Computed values

Task: estimate the HSE06 result for zinc ultraphosphate (P2_1/c).
Answer: theoretical band-gap energy 7.04 eV

Task: estimate the r²SCAN+U result for MnAlSiO5 (Pnnm).
Answer: highest spin moment in any atom-centred sphere 3.26 Bohr magnetons and energy by which the best altermagnetic configuration is favored over the best non-altermagnetic one -58 meV per magnetic atom